Calculated properties

According to PET-OMat-S (machine-learned potential), trigonal Ta₃Mo₃Ga₂C₄ (space group P3m1) has a compression modulus of 211 GPa.

At the WC level, tetragonal AuMnSb (space group I4̄m2) (remark: doubtful: it includes the strain energy of another functional's geometry) shows a formation energy from the elements of 0.2 eV per atom.

According to PW91, trigonal RuCoNiSi₆ (space group P3m1) has an average volume per atom of 14 Å³/atom.

According to DFT-r2SCAN, monoclinic Sc₂GaAlS₆ (space group Cm) has a formation energy from the elements of -1.5 eV per atom.

According to DFT-r2SCAN, rhombohedral PbCdTe₂ (space group R3̄m) (+2.4% uniaxial strain along [0001]) has an average volume per atom of 32 Å³/atom.

According to MACE-MPA-0 (machine-learned potential), orthorhombic Cu₂CoPtAl₄ (space group Cmmm) (remark: doubtful: it relaxed to a cell whose proportions differ from the given one's by over 8%) has a lowest zone-centre optic mode frequency (negative when imaginary) of 84.95 cm-1.

At the PBE+D4 level, monoclinic CuCd₂ZnO₄ (space group Pm) shows a magnetization M of 0.1 μ_B/atom.

At the DFT-PBE level, rhombohedral Li₂HfWS₆ (space group R3) shows a ρ of 4.808 g cm⁻³, a mean nearest-neighbour distance of 2.385 angstrom, a lattice parameter along the a axis of 6.367 angstrom, a c-axis length of 16.78 angstrom and a ⟨d_NN⟩ (S site, 4-fold coordination) of 2.542 angstrom.